Calculated properties

[transition-state theory on r2SCAN+rVV10] OH-terminated amorphous TiO2 (4.1 OH nm⁻²), reaction Ru(dmbd)(CO)3 → Ru(dmbd)(CO)2* + CO (Ru(dmbd)(CO)3 = tricarbonyl(2,3-dimethylbutadiene)ruthenium), 1.46 nm² cell, gas at 10 Pa (remark: not checked against measurements; one patch of a glass that a learned potential made; with estimated vibrations): E_a for desorption of the gaseous product (Arrhenius, 250 °C) = 0.26 eV, log10(A_des / s⁻¹) for the gaseous product at 250 °C = 13.4, lg(k_des/s⁻¹) for gaseous product desorption, T = 250 °C = 10.8
[LAK on r2SCAN geometries] amorphous In-Ga-Zn-O (In:Ga:Zn = 5:1:3), Zn atom (neighbours O at 1.96, 1.96 and 2.01 Å; nearest metal Zn at 2.65 Å; 1.84 Å from the defect) with the most spin in its sphere at an O vacancy (charge +1; the missing O was bonded to 3 In and 1 Zn; nearest metals Zn at 1.8 Å, In at 2.1 Å, In at 2.2 Å, In at 2.8 Å and Zn at 3.0 Å) (remark: a learned potential made the glass; it may ionize in a larger cell; this form is never the stable one in HSE06): site-projected s spin magnetisation (PAW sphere) = 0.059 electrons, α minus β p-electron population in the atom's PAW sphere = 0.046 electrons, d-projected spin population within the atomic PAW sphere = 0.001 electrons
[r2SCAN+rVV10] OH-terminated amorphous HfO2 (6.7 OH nm⁻²), reaction [C6H6N]* + Hf(MeCp)2Me(OMe) → Me* + [C6H6N]Hf(MeCp)2(OMe) (Hf(MeCp)2Me(OMe) = methoxo(methyl)bis(methylcyclopentadienyl)hafnium) at a full inhibitor layer of aniline (bound by aniline + OH* → C6H6N* + H2O; 4.2 per nm²), less one molecule per cell,, 1.19 nm² cell (remark: not checked against measurements; one patch of a glass that a learned potential made): transition-state energy referenced to the reactants at infinite separation = 1.44 eV, E_a from the adsorbed state = 2.35 eV, ΔE, separated reactants → adsorbed products = -0.35 eV, reaction energy from the separated reactants to the separated products = 0.65 eV
[a mean-field microkinetic model on r2SCAN+rVV10//rev-vdW-DF2 (worse than guessing on published processes)] thermal ALD of Mo on Mo(110) from Mo(acac)3, then CH3CH(CH3)OH, doses: 10 Pa for 2 s then 100 Pa for 10 s, with 5 s purges, acac: acetylacetonate (remark: this model missed its lab check; the precursor already loosens a ligand as it lands; the model has no sink for the precursor's carbon, so any that stays limits growth; no growth of Mo, with solid MoC favoured; that may be false, as this functional puts deposition too far uphill): net Mo atom uptake per ALD cycle at 100 °C = 0.00 atoms/nm², net Mo atom uptake per ALD cycle at 300 °C = 0.00 atoms/nm², net Mo atom uptake per ALD cycle at 400 °C = 0.00 atoms/nm²
[RPBE + defect scattering theory] NiSi2 (space group Fm-3m, No. 225), off-center Cl on Ni's site (remark: not checked against measurements; the real crystal may never be dilute in its defects): dilute-limit defect resistivity per at.% = 33.6 μΩ cm per at.%
[LC-ωPBE-D3(BJ)/SMD//B3LYP-D4] acidic hydrolysis of Si(OSiH3)2(NH2)-OSiH3 (a SiON cluster model) at the Si-O bond by H3O⁺ in aqueous solution, 3 further explicit waters, etchant at 1 mol/L, associative path (remark: this method missed its lab check; the change with temperature is unreliable): log10 of the Eyring rate constant per bond (s⁻¹) at 80 °C and 1 M etchant = 6.7, log10 of the Eyring rate constant per bond (s⁻¹) at 160 °C and 1 M etchant = 5.9
[HSE06 ΔSCF on r2SCAN+rVV10 geometries] a-Si3N4 surface at coverages of 4.3 nm⁻² for NH2 and 4.3 nm⁻² for NH, surface N atom (bonded to 2 H and Si, and to Si of the adsorbate; donating an H bond to N; 0.1 Å above the adsorbate-free surface's top heavy atom) beside intact adsorbed Si2Cl6, coverage 0.86 per nm² (remark: its lab check passed, but had no case like this; one small patch, and a learned potential made the glass; the surface is metastable, as it has a lower form): N 1s core ionization energy (relative to the vacuum level of the surface with no adsorbate, calibrated using one experimental peak) = 404.21 eV, XPS chemical shift of N 1s from the substrate component = 3.13 eV
[r2SCAN] germanium dangling bond back-bonded to three germanium atoms near the interface of Al2O3 with Ge(001), 0.6 Å into the Ge from interface 2, the lower (001) face of Ge against Al2O3, total charge +1, reaction: Ge-H + H on an anion → bare Ge + H2 (remark: one path at one site in one model; the reactants have a lower arrangement; a lower spin state wasn't relaxed; not checked against measurements): total-energy change from initial to final state = 1.89 eV